Calculated properties

- TaMnCo2 [Fm-3m]: DFT (PBEsol) formation enthalpy -0.1 eV per atom
- MoP [P3m1, #156], Gd_Mo, substitution level 1/18: r2SCAN meta-GGA substitution energy E_sub 0.8 eV
- Ta5Si3 [Fmmm, #69], Cd_Si (10-fold site), substitution level 1/12: r2SCAN meta-GGA substitution energy E_sub 2.4 eV
- SnSSe [F-43m, #216], Cl_S, substitution level 1/16: PET-OMat-S (machine-learned potential) substitution energy E_sub -1.0 eV